At the r²SCAN+rVV10 level, calcium ferrite-type NaScTiO4 shows a magnetic moment of 0.00 μB/atom. According to DFT (r2SCAN), the (11-3) surface plane of LiMgAg3 (space group #11) has a work function of 3.87 eV. According to r²SCAN+rVV10, Li5Ga4 (space group #164) has a bulk modulus of 47 GPa. According to DFT (r2SCAN), Ni3Sn (space group Pmmn) has a formation energy of -0.12 eV/atom. Experiment gives Ni3Sn (LT, P63/mmc) a formation enthalpy of -99.6 kJ/mol (298 K, nominal composition Ni0.74Sn0.26, tin solution calorimetry).